DFT results

| Formula | Symmetry | Case | Theory | Remark | Result |
|---|---|---|---|---|---|
| one Y atom on defect-free freestanding single-layer 1H-MoSe2 | - | - | rev-vdW-DF2 on r²SCAN+rVV10 geometries | the same calculation in r2SCAN+rVV10 missed its lab check | binding energy (at its deepest site, against the free atom, positive if bound) 2.04 eV; energy relative to the free atom (at the transition state for passing through) -0.17 eV |
| the transition state of the gas-phase silylation SiH2I2 + Si2H6 → SiH3SiHI2 + SiH4 | - | singlet path | ωB97X-D3(BJ) | - | Si-H distance (breaking bond) 1.59 Å; Si-H Mayer bond order (breaking bond) 0.54; Si-Si distance (breaking bond) 2.54 Å; Si-Si Mayer bond order (breaking bond) 0.52; Si-Si distance (forming bond) 2.63 Å; Si-Si Mayer bond order (forming bond) 0.47 |
| CCC(CH3)CO adsorbed on the Ru(10-15) surface | - | - | rev-vdW-DF2 | - | shortest bond from adsorbate C to surface Ru 1.96 Å; shortest bond from adsorbate O to surface Ru 2.07 Å; longest C-C bond length within the adsorbate 1.50 Å; C-H bond length within the adsorbate 1.10 Å; C-O bond length within the adsorbate 1.31 Å |
| methylated amorphous SiO2 as a model for SiOCH, with 2.8 Si–CH3 nm⁻² and 1.4 OH nm⁻² | - | reaction OH* + toluidine → C7H8N* + H2O (toluidine = p-toluidine), simulation cell cross-section 1.45 nm² | r²SCAN+rVV10 | not checked against measurements; one patch of a glass that a learned potential made; the slab may have a lower form | reaction energy (from the separated reactants to the adsorbed products) -0.17 eV; reaction energy (from the separated reactants to the separated products) 0.18 eV; desorption energy of the gaseous product 0.35 eV |
| YAG (Y3Al5O12) | Ia-3d | Ru on Y's site | G0W0 from r²SCAN + r²SCAN relaxation energies | less sure for a partly filled d or f shell; the host's gap may be too narrow; not converged with the cell's size; not checked against measurements | transition level above valence band (+2/+1) 1.76 eV; transition level above valence band (+1/0) 2.95 eV |
| the gas-phase reaction GaCl(OiPr)2 → GaCl(OiPr) + OiPr | - | - | a collision-limit estimate on ωB97M-V//PBE0-D3(BJ) | not checked against measurements | log10 of an upper bound on the high-pressure rate constant in s⁻¹ (200 °C) -20.4; log10 of an upper bound on the high-pressure rate constant in s⁻¹ (300 °C) -13.3; log10 of an upper bound on the high-pressure rate constant in s⁻¹ (400 °C) -8.4 |
| planar-constrained hexagonal h-AlN with 41.7% of the cations replaced by Sc | - | Al28Sc20N48 SQS supercell, one configuration, coherent with wurtzite (0001) at -1% biaxial strain | HSE06 on r²SCAN+rVV10 geometries | this method missed its lab check | calculated band gap (counting any defect levels) 2.29 eV |
| a single W adatom on graphene | - | - | rev-vdW-DF2 | the same calculation in r2SCAN+rVV10 missed its lab check on metal adatoms; functionals disagree on its spin | adsorption energy from the free atom (negative if bound) -0.702 eV |
| Mo(110)-(2×1)-O (θ = 1/2, 3-fold hollow sites) | - | surface Mo atom (bonded to H, O and 10 Mo; 1.1 Å below the adsorbate-free surface's top heavy atom) beside reacted HF (split into F (on Mo) and H (on Mo)), surface coverage 0.89 nm⁻² | r²SCAN ΔSCF on r²SCAN+rVV10 geometries | its lab check passed, but had no case like this; other products may be lower | core-level Mo 3d5/2 binding energy (from the Fermi level, calibrated to one measured line) 228.12 eV; core-level Mo 3d5/2 binding-energy shift (relative to the substrate's own line) 0.22 eV; initial-state part of the Mo 3d5/2 shift (relative to the substrate's own line) 0.29 eV; final-state (screening) part of the Mo 3d5/2 shift (relative to the substrate's own line) -0.07 eV |
| CuAu-type InGaAs2 | - | copper substituting for gallium (Cu(Ga)), atomically ordered alloy, global-minimum geometry for each charge state q | r2SCAN meta-GGA | not checked against measurements | relaxation volume (charge -1, Fermi level at the valence band top) -6.3 Å³; relaxation volume (charge -1, Fermi level at the conduction band bottom) -21.7 Å³; slope of the formation energy with tensile biaxial strain in the (001) plane (charge -1, Fermi level at the valence band top) 5 meV/%; slope of the formation energy with tensile strain under uniaxial stress along [100] of the tetragonal cell (charge -1, Fermi level at the valence band top) 3 meV/% |
| bare (-111)-oriented monoclinic ZrO2 surface | - | ordered monolayer of the alcohol C12H26O (R-OH → RO* + H*, R = dodecyl, H* on a surface anion), 4.51 molecules per square nanometre, with 2 in the computational cell | rev-vdW-DF2 | this kind of calculation missed its lab check; such changes were mostly too negative; protons moved, so the layer isn't quite the equation's product | change in work function on coating (the step in the vacuum level, with no band bending) -1.47 eV |
| the gas-phase dissociative electron attachment e⁻ + GeMe2(vinyl) → GeMe(vinyl) + CH3⁻ | - | - | CCSD(T)//ωB97X-D3(BJ) | not checked against measurements | thermochemical threshold energy at 0 K 1.95 eV |